Calculated properties

crystal  system  functional  remark  result
tetragonal (P42/nmc) HfO2 with Mg on 6.25% of the cation sites and Ta on 12.5% of the cation sites  stress-free, one quasi-random Hf26Ta4Mg2O64 cell  r2SCAN+rVV10  the tetragonal cell is distorted, and is tetragonal only on average  average QTAIM atomic charge of Ta 3.04 e; average QTAIM atomic charge of Hf 2.73 e; average QTAIM atomic charge of Mg 1.77 e; average QTAIM atomic charge of O -1.36 e
antipolar Pbca HfO2 co-doped with 12.5% Ta on the cation sublattice and 6.25% N on the anion sublattice  stress-free, one quasi-random Hf28Ta4O60N4 cell  r2SCAN+rVV10  -  average QTAIM atomic charge of Ta 2.94 e; average QTAIM atomic charge of Hf 2.72 e; average QTAIM atomic charge of N -1.64 e; average QTAIM atomic charge of O -1.35 e